formula  space group  functional  ΔE_f [eV per atom]
Rh8PdPt  P4/m  LDA  0.02